Calculated properties

Na2Mg2Fe2(SO4)3(SeO4)3 in R3, #146
functional: r²SCAN+U
avg. Bader vol. (Na): 9.6 Å3
avg. Bader vol. (Mg): 4.7 Å3
avg. Bader vol. (Fe): 7.5 Å3
avg. Bader vol. (Se): 8.3 Å3
avg. Bader vol. (S): 3.4 Å3
avg. Bader vol. (O): 16.5 Å3

NdBi in Fm-3m
functional: r²SCAN+rVV10
avg. Bader vol. (Nd): 22.7 Å3
avg. Bader vol. (Bi): 45.0 Å3

C16H14Cl3N3O in P-1
functional: r²SCAN+rVV10
avg. Bader vol. (C): 10.0 Å3
avg. Bader vol. (H): 5.1 Å3
avg. Bader vol. (O): 20.6 Å3
avg. Bader vol. (N): 13.2 Å3
avg. Bader vol. (Cl): 31.3 Å3

LiAcSiO4 in Pnma, #62
functional: r2SCAN meta-GGA
avg. Bader vol. (Li): 3.1 Å3
avg. Bader vol. (Ac): 21.4 Å3
avg. Bader vol. (Si): 2.8 Å3
avg. Bader vol. (O): 16.1 Å3

L10 TiGa
functional: r2SCAN meta-GGA
avg. Bader vol. (Ti): 11.9 Å3
avg. Bader vol. (Ga): 18.9 Å3

FrS2AtO8 in C2/m
functional: r2SCAN meta-GGA
avg. Bader vol. (Fr): 40.6 Å3
avg. Bader vol. (S): 3.8 Å3
avg. Bader vol. (At): 28.7 Å3
avg. Bader vol. (O): 17.4 Å3

Cu3ZnGe in R-3m, #166
functional: r2SCAN meta-GGA
avg. Bader vol. (Cu): 12.3 Å3
avg. Bader vol. (Zn): 14.3 Å3
avg. Bader vol. (Ge): 18.2 Å3

ZrMnAs in P-62m, #189
functional: r2SCAN meta-GGA
avg. Bader vol. (Zr): 14.9 Å3
avg. Bader vol. (Mn): 13.7 Å3
avg. Bader vol. (As): 21.6 Å3

ThSc4Mg3 in P4/mmm, #123
functional: r2SCAN meta-GGA
avg. Bader vol. (Th): 42.0 Å3
avg. Bader vol. (Sc): 17.9 Å3
avg. Bader vol. (Mg): 27.5 Å3

Y4N2S in C2/m, #12
functional: r2SCAN meta-GGA
avg. Bader vol. (Y): 18.0 Å3
avg. Bader vol. (N): 17.1 Å3
avg. Bader vol. (S): 26.4 Å3

K3Ca2BiO6 in C2/m, #12
functional: r2SCAN meta-GGA
avg. Bader vol. (K): 18.4 Å3
avg. Bader vol. (Ca): 12.0 Å3
avg. Bader vol. (Bi): 13.3 Å3
avg. Bader vol. (O): 16.1 Å3

Ag2AuAlF6 in C2/m
functional: r2SCAN meta-GGA
avg. Bader vol. (Ag): 17.6 Å3
avg. Bader vol. (Au): 20.8 Å3
avg. Bader vol. (Al): 3.0 Å3
avg. Bader vol. (F): 12.7 Å3